amorphous HfO₂–crystalline Ta₃Hf interface, with 4.5 interfacial O atoms per nm² / r2SCAN with HSE06 band edges (remark: a learned potential made the glass; doubtful) / hole barrier 4.271 eV